DFT results

r²SCAN gives Ga8As7P in F-43m a B0 of 74 GPa. r²SCAN predicts that Sc3HfN4 in R-3m, No. 166 has a B0 of 227 GPa.